Computed values

MoV3 (Cmcm)
functional: r2SCAN+D3(BJ)-ATM
density of electronic states g(E) within roughly 0.2 eV on either side of the Fermi level: 1.277 states/eV per atom

N2TeU2(101) slab (I4/mmm), 3.7 Å thin film
functional: LDA
density of electronic states g(E) within roughly 0.2 eV on either side of the Fermi level: 2.892 states/eV per atom
spin polarisation in the vicinity of the Fermi level: 97.17 %
largest atomic spin magnetic moment: 1.419 μ_B

MoNb11(010) slab (Cmmm), 20.8 Å thin film
functional: HSE
density of electronic states g(E) within roughly 0.2 eV on either side of the Fermi level: 1.078 states/eV per atom

Mo8V(110) slab (I4/mmm), 13.2 Å thin film
functional: TM
density of electronic states g(E) within roughly 0.2 eV on either side of the Fermi level: 0.721 states/eV per atom

AgHf6Sb2, slab cut parallel to the (10-10) plane, slab thickness of about 13 Å, indexed in the ordered cell, Hf atoms nearest the surface replaced with Sc
functional: GGA-PBEsol
density of electronic states g(E) within roughly 0.2 eV on either side of the Fermi level: 0.958 states/eV per atom

IrPt2Sn4 (R-3m)
functional: GGA-PBEsol
density of electronic states g(E) within roughly 0.2 eV on either side of the Fermi level: 0.343 states/eV per atom
Hill-averaged shear modulus GH: 43.20 GPa
modulus of elasticity (Hill average): 116.8 GPa
elastic constant C11: 180.3 GPa
elastic constant C12: 119.1 GPa
elastic constant C13: 91.68 GPa

NbV5 (P-3m1)
functional: SOGGA
density of electronic states g(E) within roughly 0.2 eV on either side of the Fermi level: 1.623 states/eV per atom

CaGa2Pt2Sc(11-20) slab (P-3m1), 4.4 Å thin film
functional: GGA-PBEsol
density of electronic states g(E) within roughly 0.2 eV on either side of the Fermi level: 0.770 states/eV per atom

Ta2CN (Cmc21), (110) surface, 12.4 Å film
functional: rev-vdW-DF2
density of electronic states g(E) within roughly 0.2 eV on either side of the Fermi level: 0.469 states/eV per atom

Ni2RhSc3(110) slab (P4/mmm), 8.9 Å thin film
functional: HSE
density of electronic states g(E) within roughly 0.2 eV on either side of the Fermi level: 0.467 states/eV per atom

LaRuZn (P-62m), (10-10) surface, 12.0 Å film
functional: GGA-PBEsol
density of electronic states g(E) within roughly 0.2 eV on either side of the Fermi level: 0.574 states/eV per atom

CuPd4Sn(010) slab (C2/m), 8.6 Å thin film
functional: HSE
density of electronic states g(E) within roughly 0.2 eV on either side of the Fermi level: 0.295 states/eV per atom

Hf3S4Te4Zr (Pm), isolated sheet, N = 2 layers
functional: rev-vdW-DF2
density of electronic states g(E) within roughly 0.2 eV on either side of the Fermi level: 0.143 states/eV per atom

In2Sn(110) slab (C2/m), 8.4 Å thin film
functional: MS-B86bl
density of electronic states g(E) within roughly 0.2 eV on either side of the Fermi level: 0.422 states/eV per atom

AsTe2 (P-3m1), (10-11) surface, 15.0 Å film
functional: HLE17
remark: doubtful
density of electronic states g(E) within roughly 0.2 eV on either side of the Fermi level: 0.463 states/eV per atom

Ge2MgPdSr(100) slab (I-4m2), 4.3 Å thin film
functional: GGA-PBEsol
remark: doubtful
density of electronic states g(E) within roughly 0.2 eV on either side of the Fermi level: 0.558 states/eV per atom

Sb2SnTi6(10-10) slab (P-62m), 18.6 Å thin film
functional: r²SCAN
density of electronic states g(E) within roughly 0.2 eV on either side of the Fermi level: 0.861 states/eV per atom

Pt4PdZn5 (P4/mmm)
functional: MS0
density of electronic states g(E) within roughly 0.2 eV on either side of the Fermi level: 0.214 states/eV per atom

PtRuTa2(001) slab (C2/m), 4.8 Å thin film
functional: r²SCAN
remark: doubtful
density of electronic states g(E) within roughly 0.2 eV on either side of the Fermi level: 0.995 states/eV per atom

D019 Co3Pt(0001) slab, 6.1 Å thin film
functional: GGA-PBEsol
remark: doubtful
density of electronic states g(E) within roughly 0.2 eV on either side of the Fermi level: 0.950 states/eV per atom
spin polarisation in the vicinity of the Fermi level: -59.24 %

AlPd2Sr(010) slab (Pmmn), 6.9 Å thin film
functional: HSE
remark: doubtful
density of electronic states g(E) within roughly 0.2 eV on either side of the Fermi level: 0.266 states/eV per atom

MgSbZr, slab cut parallel to the (100) plane, slab thickness of about 11 Å, indexed in the ordered cell, Mg atoms nearest the surface replaced with Zn
functional: GGA-PBEsol
density of electronic states g(E) within roughly 0.2 eV on either side of the Fermi level: 0.451 states/eV per atom

MnN3SrZr(001) slab (P2_1/m), 14.6 Å thin film
functional: r²SCAN
density of electronic states g(E) within roughly 0.2 eV on either side of the Fermi level: 0.274 states/eV per atom
spin polarisation in the vicinity of the Fermi level: 24.66 %
largest atomic spin magnetic moment: 2.208 μ_B

BaIn5Ir2(100) slab (Immm), 10.9 Å thin film
functional: r2SCAN+rVV10+SOC
density of electronic states g(E) within roughly 0.2 eV on either side of the Fermi level: 0.548 states/eV per atom